| compound | space group | system | theory | result |
|---|---|---|---|---|
| niobium titanium carbide Nb2TiC3 | #164 | - | DFT (PBEsol) | DOS near E_F (about ±0.4 eV) 0.338 states/eV per atom |
| theta-Al2O3 | - | neutral V(Al) (6-fold site), 30-atom cell | r2SCAN+D3(BJ)-ATM | total spin magnetic moment of the cell 3 μB; maximum site-projected spin moment 0.523 μB |